{"formula": "gaseous Sb(SH)2", "case": "name: bis(sulfanyl)antimony", "xc": "ωB97M-V without VV10//ωB97X-D3(BJ)", "remark": "not checked against measurements", "mean static electronic polarizability [Å³]": 13.3}
{"formula": "the (21-32) twin boundary in hcp Ti", "xc": "DFT-r2SCAN", "remark": "r2SCAN puts another bulk phase lower; may depend on the cell's size", "radius of the largest interstitial hole, to the nearest nucleus [Å]": 2.07}